Computed values

- interstitial oxygen in amorphous indium gallium zinc oxide (In:Ga:Zn = 1:3:2), averaged across sites, E_F at the CBM, relative to half the O₂ energy: r²SCAN (remark: a learned potential made the glass; not checked against measurements, and a related check on crystals missed) formation energy (charge 0) 0.85 eV, formation energy (charge -2) -1.36 eV
- pristine Co(0001), reaction [C5H7O2]* + MoO2Cl2 → Cl* + [C5H7O2]MoO2Cl* at a full inhibitor layer of acetylacetone (enol) (bound by Hacac → C5H7O2* + ½ H2; 2.7 per nm²), supercell area of 1.47 nm²: optB88-vdW//r2SCAN+rVV10 (remark: not checked against measurements; a structure isn't fully relaxed; from a constrained structure, not a true saddle; the adsorbed precursor is ionized, so this holds only at about one per cell) activation barrier (from the adsorbed state) 0.43 eV
- OH-terminated α-cristobalite SiO₂(101) bearing 4.9 single Si–OH groups per square nanometer, O atom (bonded to C and Al) of intact adsorbed Al(OMe)3, at a coverage of 0.61/nm²: r2SCAN ΔSCF on r2SCAN+rVV10 geometries (remark: not checked against measurements) core-level O 1s binding-energy shift (relative to O bonded to C and Al in gaseous Al(OMe)3) -0.80 eV, initial-state part of the O 1s shift (relative to O bonded to C and Al in gaseous Al(OMe)3) -0.27 eV, final-state (screening) part of the O 1s shift (relative to O bonded to C and Al in gaseous Al(OMe)3) -0.53 eV
- Rh (rhodium metal) (Fm3̄m), freestanding 0.66-nm-thick (111)-oriented thin film, 3 layers of atoms, upper face decorated with ordered oxygen adatoms at an areal density of 8 nm⁻²: PBEsol on rescaled r2SCAN geometries (remark: not checked against measurements) adsorption energy per O atom (against ½ O2, negative if bound, without zero-point energy) -1.93 eV
- *CH₃CH(CH₃)OH → *CH₃C(CH₃)OH + *H over Mo(110): optB88-vdW//rev-vdW-DF2 (remark: not checked against measurements) reaction energy (each species adsorbed separately) -0.16 eV
- mono-Cl-terminated Si(100)-(2×1) (one Cl bonded to each dimer atom), etch step (*Ge)SiCl3 + *Ge-Cl → *Ge-*Ge + SiCl4(g) (SiCl4 leaving, with a neighbour's Cl; once the site has reacted with 2 Cl2; Ge in place of three of the site's Si neighbours), cell area 1.18 nm²: rev-vdW-DF2//r2SCAN+rVV10 (remark: not checked against measurements; includes the strain of a crowded layer) reaction energy (to the separated products, at the best site found) -1.52 eV
- aqueous cleavage of the Si-Cl bond of Si(OSiH3)(OH)2-Cl (a cluster model of SiO2 with leftover Cl) by water (helped by HF), 3 extra explicit H2O, [etchant] = 1 M, associative pathway: LC-ωPBE-D3(BJ)/SMD//B3LYP-D4 (remark: this method missed its lab check; the change with temperature is unreliable) log10 of the Eyring rate per bond in s⁻¹ (80 °C, 1 mol/L of etchant) 3.7
- La₂Si₂O₇ (amorphous), reaction Si-O + H2O → Si-OH + H-O of one molecule with one Si-O bond, 3-bond average, typical sites: rev-vdW-DF2 on r2SCAN+rVV10 geometries (remark: the same calculation in r2SCAN+rVV10 missed its lab check on reaction energies; a learned potential made the glass; the search is unsure in glasses with a metal; at some sites the attacked bond doesn't fully break) reaction energy (from the free gas and the empty glass, negative if favourable) 0.43 eV
- initially bare Cu(111), then modified (added F: 4.6 per nm²), recoil ejection of CuF from the surface, kick along the outward normal to the group CuF as a whole with ligands that it shared with its neighbours, which has 9 Cu-Cu and 2 F-Cu bonds to the surface and whose Cu lies 1.45 Å below the highest atom, 0.66 nm² cell at 0 K, one trajectory after a recoil of 5.387 eV: r2SCAN molecular dynamics (remark: may be off, as the trajectory didn't conserve energy well) greatest force pulling the CuF back 1.83 eV/Å, rise of the CuF at the greatest force 0.780 Å, angle of its flight from the normal (as the CuF comes clear) 6 degrees, kinetic energy of its lateral motion (as the CuF comes clear) 0.01 eV, kinetic energy of its rotation and vibration (as the CuF comes clear) 0.06 eV, kinetic energy of the slab (as the CuF comes clear) 0.22 eV
- WSi₂ (tungsten disilicide) (I4/mmm), Cu-for-Si substitution, chemical potentials bounded by the elemental phases or spontaneous vacancy formation, competing compounds not considered: PBEsol on r2SCAN geometries (remark: not checked against measurements; may not be converged with the cell's size) solution energy (W-rich, Cu from bulk Cu) 0.57 eV, solution energy (Si-rich, Cu from bulk Cu) 1.24 eV
- C (carbon) (Fd3̄m), F in an interstitial position, 1E20 defects/cc, defect charge +1, free-carrier scattering off: r2SCAN + T-matrix and Boltzmann transport (remark: this method missed its lab check on dopants that give free carriers; rough, as an atom is too loosely held to be harmonic) lattice thermal conductivity at 300 K (with only the defect's force-constant change, as if it had no mass) 850 W/(m K)
- monoclinic hafnia, Sr-for-Hf substitution, total magnetic moment 1 μB for q = +1 and 0 μB for q = 0, metastable configuration at q = 0: HISS mass-weighted displacement ΔQ between the charge states (+1/0) 3.15 amu^½ Å, largest displacement of an atom between the charge states (+1/0) 0.26 Å
- wurtzite Ga₀.₇₅Sc₀.₂₅N with 2.08% La on the cation sublattice, zero pressure, one Ga₃₅Sc₁₂LaN₄₈ SQS: r2SCAN+rVV10 (remark: this method missed its lab check) optical permittivity perpendicular to c 5.79, optical permittivity along c 5.91
- a-Ta₂O₅ (4.7 OH/nm²), reaction O-H* + Ru(tmm)(CO)3 → O-Ru(CO)3(tmm·H)* (Ru(tmm)(CO)3 = tricarbonyl(trimethylenemethane)ruthenium) at a full inhibitor layer of bis(dimethylamino)dimethylsilane (bound by SiMe2(NMe2)2 + H* → SiC4H12N* + C2H7N; 3.1 per nm²), less one molecule per cell,, 1.27 nm² surface unit cell, gas-phase pressure of 10 Pa: transition-state theory on ωB97M-V//r2SCAN+rVV10 (remark: not checked against measurements; from a constrained structure, not a true saddle; one patch of a glass that a learned potential made; the product can fall back, so it assumes a further step that takes 1 s; the slab has a lower form; with estimated vibrations) log10 of the net rate per site in s⁻¹, ignoring competing reactions (150 °C) -9.0, log10 of the net rate per site in s⁻¹, ignoring competing reactions (250 °C) -9.4, log10 of the net rate per site in s⁻¹, ignoring competing reactions (350 °C) -10.1
- SiCl(CH₃)₃* dissociation into SiCl(CH₃)₂* and CH₃* on Ru(0001): rev-vdW-DF2 (remark: not checked against measurements) reaction energy (each species adsorbed separately) -1.07 eV
- monoclinic ZrO₂, space group P21/c, doped with zinc (6.25% of cation sites) and containing 3.12% compensating oxygen vacancies, zero pressure, one Zr₃₀Zn₂O₆₂ SQS: HSE (remark: not checked against measurements) theoretical band gap (counting any defect levels) 5.07 eV